{"compound": "gaseous CdS", "system": "name: cadmium monosulfide", "method": "binary-encounter-Bethe (BEB) theory on G0W0 levels//ωB97X-D3(BJ)", "remark": "not checked against measurements", "total electron-impact ionization cross section at 10 eV [Å²]": 1.04, "total electron-impact ionization cross section at 12 eV [Å²]": 2.40, "total electron-impact ionization cross section at 15 eV [Å²]": 4.12, "total electron-impact ionization cross section at 20 eV [Å²]": 6.07, "total electron-impact ionization cross section at 30 eV [Å²]": 8.61, "total electron-impact ionization cross section at 50 eV [Å²]": 10.1}
{"compound": "pristine InP (110) facet", "system": "surface P atom (bonded to 3 In, and to Si of the adsorbate; 0.4 Å below the adsorbate-free surface's top heavy atom) beside reacted SiCl4 (split into Cl3Si (on P) and Cl (on In)), 0.68 nm⁻² coverage", "method": "r²SCAN ΔSCF on r²SCAN+rVV10 geometries", "remark": "its lab check passed, but had no case like this; other products may be lower", "core-level P 2p3/2 binding energy (from the vacuum level of the adsorbate-free surface, calibrated to one measured line) [eV]": 134.08, "core-level P 2p3/2 binding-energy shift (relative to the substrate's own line) [eV]": 0.75, "initial-state part of the P 2p3/2 shift (relative to the substrate's own line) [eV]": 0.40, "final-state (screening) part of the P 2p3/2 shift (relative to the substrate's own line) [eV]": 0.35}
{"compound": "dissociation of [Ce(C2H3O2)2(H2O)6]⁺ into [Ce(C2H3O2)2(OH)(H2O)3], 2 H2O and H⁺ in aqueous solution", "system": "ligand, in any protonation state: acetate", "method": "ωB97M-V/SMD//B3LYP-D4 with 12 explicit outer waters", "remark": "this method missed its lab check; the method's mean absolute error on like measurements is 1.6 log units", "pKa at 25 °C": 11.6, "standard Gibbs energy of reaction at 25 °C [kJ/mol]": 66.0}
{"compound": "amorphous SiOCN with 11% H (modelled as Si40O40N18C10H14)", "system": "reaction Si-C + H2S → Si-SH + H-C of one molecule with one Si-C bond, at one 2.03 Å bond picked for a low transition state, with the attacked Si bonded to 1 O, 1 N and 2 C, and the leaving C to 4 Si at angles of 99°, 115° and 116° to the bond, in the product", "method": "r²SCAN+rVV10", "remark": "the glass is a bond-switching model", "distance from the attacked Si to the leaving C [Å]": 3.42, "distance from the attacked Si to the molecule's S [Å]": 2.18, "distance from the molecule's S to the transferred H [Å]": 3.45, "distance from the leaving C to the transferred H [Å]": 1.09}